Simulation summary

[r2SCAN] B2Fe5Hf in Immm: V/N = 11.0 A^3/atom